When the (0001) surface of Ni4SeS3 [P-6m2] is calculated with r²SCAN, the WF is 5.5 eV.
We ran r²SCAN on BaLu2Se4 [Pnma] and found that its incompressibility is 58 GPa.
When V5Mn2Zn3 [Pmm2] is calculated with r²SCAN (remark: the magnetic order is undecided), the largest atomic magnetic moment is 2.97 μ_B, the spontaneous magnetization is 0.04 T and the absolute value of the spin polarization at EF is 5 %.
When AlNb3O6 [P1] is calculated with r²SCAN, the ρ_calc is 5.54 g/cm³, the ΔE vs. competing phases is 144 meV/atom and the atomization energy per atom is 6.62 eV per atom.
When CdMn2UO6 [P1] is calculated with r2SCAN+U+rVV10, the ρ_calc is 6.90 g/cm³.
When a (001)-oriented Y12FeCo4Pb surface [Immm] is calculated with r²SCAN, the WF is 3.0 eV.
When AlCrO4F [P41212] is calculated with r2SCAN+rVV10, the ρ_calc is 2.85 g/cm³, the ΔE vs. competing phases is -16 meV/atom and the atomization energy per atom is 5.36 eV per atom.
We ran r2SCAN+rVV10 on Au5SbS4 [P1] and found that its heat of formation is 0.0 eV per atom.
We ran r²SCAN on LiMgCr6GaC3 [Ama2] (remark: the magnetic order is undecided) and found that its net magnetization is 0.0 μB per atom.
When La2PdIrO6 [Pbca] is calculated with r²SCAN, the net magnetization is 0.0 μB per atom.
When CrIr2O7 [Cmc21] is calculated with r2SCAN+rVV10, the mean atomic volume is 11 Å³ per atom.
We ran r²SCAN on BaYGe2 [P4/mmm] and found that its mean atomic volume is 29 Å³ per atom.
We ran r²SCAN on La4O5 [P-3m1] and found that its mean atomic volume is 18 Å³ per atom.
We ran r²SCAN on PdIn2SiSe6 [P31] and found that its calculated minimum vertical gap between the valence and conduction bands is 1.20 eV.
When Sr6Ge [P21/m] is calculated with PET-OMat, harmonic, on a structure that the potential relaxed and DFT didn't, the wavenumber of the lowest-lying q = 0 optical phonon computed with an ML potential (negative for an unstable mode) is 10 cm-1, the maximum phonon frequency at Γ from a machine-learned interatomic potential (no NAC) is 149 cm-1, the MLIP-predicted frequency of the softest cell-doubling mode (negative for an unstable mode) is 5 cm-1, the MLIP minimum phonon frequency ω_min (negative if imaginary, otherwise 0) is 0 cm-1, the maximum phonon frequency (machine-learning potential) is 163 cm-1 and the first moment of the normalised phonon DOS from a machine-learned potential is 80 cm-1.
When CuSbTeSe [P3m1] is calculated with r2SCAN+rVV10, the incompressibility is 64 GPa.
When ScCr2Co [Cm] is calculated with r²SCAN, the heat of formation is 0.2 eV per atom.
When a (061)-oriented W2MnB2 surface [Cmmm] is calculated with r²SCAN, the surface energy per unit area is 3.2 J/m^2.
When TiMn2Rh [P4/mmm] is calculated with r²SCAN, the mean atomic volume is 14 Å³ per atom.
We ran r2SCAN+rVV10 on a (201)-oriented RbCdInBi2 surface [P21/m] and found that its WF is 3.6 eV.
We ran r2SCAN+U+rVV10 on CrMoF7 [P-1] and found that its calculated minimum vertical gap between the valence and conduction bands is 1.92 eV.
We ran r²SCAN on NaTl3Lu2Mn2Sc2S10 [P3m1] and found that its largest atomic magnetic moment is 4.13 μ_B, its spontaneous magnetization is 0.00 T and its energy gain of the FM state over the most stable alternative spin configuration is -167 meV per magnetic atom.
When Ca3Zn2S5 [Pnma] is calculated with r²SCAN, the mean atomic volume is 22 Å³ per atom.
When Ti4MoNi3 [Cmcm] is calculated with r²SCAN, the G-modulus is 34.9 GPa and the elastic modulus (E) is 98 GPa.
When PbCd5O2(OH)6F4 [P1] is calculated with r2SCAN+rVV10, the mean atomic volume is 11 Å³ per atom.
When CaCu3SnTc3O12 [R-3] is calculated with r2SCAN+U, the G-modulus is 98 GPa and the elastic modulus (E) is 257 GPa.
Measurements on CuO (C2/c) find a density of 6.45 g/cm³ (298 K). When cupric oxide [I41/acd] is calculated with r2SCAN+U, the ρ_calc is 6.79 g/cm³.
We ran r2SCAN+rVV10 on BaCdSe2 [Pnma] and found that its incompressibility is 41 GPa.
When a (110) slab of Mg2(CH2O2N)(BO3) [Ama2] is calculated with r2SCAN+rVV10, the surface energy per unit area is 0.6 J/m^2.
When Ag4PtSe3 [C2/m] is calculated with r2SCAN+rVV10, the mean atomic volume is 20 Å³ per atom.
We ran r²SCAN on Rh2CdZn [Fm-3m] and found that its heat of formation is -0.2 eV per atom.
When Rb2CuVO4 [P21/c] is calculated with r²SCAN, the mean atomic volume is 18 Å³ per atom.